First-principles data

At the r2SCAN+rVV10 level, the etch step (*Si)3Si• + HBr(g) → (*Si)3SiBr + H(g) (the dangling bond taking Br from HBr) on Si(111):F with one F per top Si (1.15 nm² cell) shows a Si-Br separation at the saddle point (bond formed in the reaction) of 2.31 angstrom, a Br-H separation at the saddle point (bond broken in the reaction) of 1.97 angstrom and a lower bound on the imaginary-mode wavenumber of the transition state of 327 cm^-1.